The etch step (*O)SiCl3 + HCl(g) → *OH + SiCl4(g) (HCl breaking the last Si-O back bond; once the site has reacted with 1 HCl) on α-quartz SiO2(0001) with 9.7 geminal silanols per nm² (1.44 nm² cell) was studied in HSE06-D3(BJ)//r2SCAN+rVV10 (remark: r2SCAN+rVV10 missed its lab check on barriers; a higher saddle may lie on the way), where its forward barrier from the adsorbed state equals 2.27 eV, its barrier height relative to the separated reactants equals 1.92 eV and its reverse barrier height measured from the adsorbed product state equals 2.43 eV.